When BiGa2Te2 in P-3m1 is calculated with r²SCAN+D4, the formation energy per atom is -0.31 eV/atom.

When Li₂ZnGeS₄ in Pmn2₁ is calculated with DFT (r2SCAN), the formation energy per atom is -1.03 eV/atom.

When Ti<sub>2</sub>AlSb<sub>3</sub> in P-4m2, tetragonal is calculated with DFT (r2SCAN), the formation energy per atom is -0.41 eV/atom.

When Ag<sub>3</sub>SeI in Cc, monoclinic is calculated with DFT (PBE), the formation energy per atom is -0.10 eV/atom.

When Sc2Ta4O2Se11 in P-1 is calculated with r²SCAN+rVV10, the formation energy per atom is -1.43 eV/atom.

When Bi<sub>2</sub>ZnO<sub>3</sub>Cl<sub>2</sub> in Pnma, orthorhombic is calculated with r²SCAN+D4, the formation energy per atom is -1.43 eV/atom.

When GaGeSe in P63mc is calculated with r²SCAN+rVV10, the formation energy per atom is -0.44 eV/atom.

We ran hybrid DFT (HSE06) on LiGa2AsSe2 in I-4m2 and found that its formation energy per atom is -0.83 eV/atom.

When LiPdCdIn in F-43m is calculated with DFT (r2SCAN), the formation energy per atom is -0.49 eV/atom.

We ran rev-vdW-DF2 on SrSbSeF in C2/m, monoclinic and found that its formation energy per atom is -2.09 eV/atom.

We ran r²SCAN+rVV10 on AgAu(SeO<sub>4</sub>)<sub>2</sub> in P-1, triclinic and found that its formation energy per atom is -0.48 eV/atom.

We ran DFT (r2SCAN) on Ba<sub>3</sub>Tm<sub>2</sub>UO<sub>9</sub> in C2/c, monoclinic and found that its formation energy per atom is -3.56 eV/atom.

When Mg2Pd5HgPb2 in R3m is calculated with DFT (r2SCAN), the formation energy per atom is -0.41 eV/atom.

We ran r²SCAN+rVV10 on RbBr<sub>2</sub>Cl in R3m, rhombohedral and found that its formation energy per atom is -1.15 eV/atom.

When TiW3P4 in Pm is calculated with DFT (r2SCAN), the formation energy per atom is -0.62 eV/atom.

We ran DFT (r2SCAN) on Nb<sub>3</sub>ReCo<sub>2</sub> in Fmm2, orthorhombic and found that its formation energy per atom is -0.09 eV/atom.